DFT results

| crystal | symmetry | case | theory | E_surf [J m-2] |
|---|---|---|---|---|
| cubic Pb2MgWO6 | Pa-3, #205 | (100) facet | r2SCAN | 0.58 |